Al₂PdPtCa [#129] was studied in LAK, where its density of states within about 0.4 eV of the Fermi level equals 0.456 states/eV per atom.

A platinum-for-silver substitution (14-fold site) in Ag₃ZrSc₄ [#123] (1 out of 12) was studied in SOGGA11, where its density of states within about 0.4 eV of the Fermi level equals 1.020 states/eV per atom.